We ran r2SCAN+rVV10 on fluorinated anatase TiO2(101), with 5.2 terminal F and 5.2 bridging F per nm², after adsorbing 3.4 HF per nm² (1.16 nm² supercell) (remark: a rebuilt layer, which a real surface needn't reach; from a provisional projection) and found that its mean pre-modification ICOHP of the unbroken back bonds to Ti for a lifted surface O atom that binds 2 added H is -3.85 eV and its bond-averaged ICOHP after modification between a lifted surface O bound to 2 added H and the Ti neighbours to which it is still back-bonded is -2.90 eV.